Computed values

* clean h-La₂O₃(0001) surface, Mo atom (in F5Mo; bonded to 5 F, and to O of the surface) of reacted MoF6 (split into F5MoO (with O from the slab, on La) and F (on La)), adsorbate coverage of 0.83 per nm²: r²SCAN on r²SCAN+rVV10 geometries (remark: other products may be lower) ground-state q_Bader(Mo) 3.01 e